Calculated properties

formula  symmetry  method  result  observed
FeRu3O6  Cmmm  r2SCAN+U  density of states at the Fermi level 0.35 per eV per atom  -
Fe4Pd15Te  P4/mmm, #123  r2SCAN  number of electrons in occupied 5p states per Te atom 3.9; occupied Te 5p band center relative to the Fermi level -5.14 eV  -
Rb2NaBiCl6  P21/c, #14  r2SCAN+rVV10  average Bader volume of Rb 28.4 Å^3; average Bader volume of Na 8.9 Å^3; average Bader volume of Bi 19.8 Å^3; average Bader volume of Cl 35.0 Å^3  -
Cs3CeU2Te6  C2/m, #12  r2SCAN+rVV10  calculated bandgap energy 0.37 eV  -
Ba2Zn(PO4)2  C2/m, #12  r2SCAN  mean atoms-in-molecules (AIM) charge on Ba 1.68 e; mean atoms-in-molecules (AIM) charge on Zn 1.41 e; mean atoms-in-molecules (AIM) charge on P 3.85 e; mean atoms-in-molecules (AIM) charge on O -1.56 e  -
Ca2CeZrN4  P2/m, #10  r2SCAN  average electron effective mass 0.53 mₑ  -
SrAg3Au  Cmcm  r2SCAN  CIE L* 86; color coordinate a* -4; colour coordinate b* 8; C* 9  -
BiScO4  Cmmm, #65  r2SCAN  average electron effective mass 0.27 mₑ  -
ScHfC  Pmmn  r2SCAN  E_f -0.69 eV atom⁻¹  -
La2Ni2In  Pbam, #55  r2SCAN  resistivity–mean free path product along the worst axis 34.8 ×10⁻¹⁶ Ω m²  -
Cs2Nb4O11  Imma  HSE06  calculated bandgap energy 4.58 eV  Cs2Nb4O11 (pyrochlore-like): band gap = 3.7 eV
AgCuSe2  Immm, #71  r2SCAN+rVV10  volume 20.6 Å3/atom  -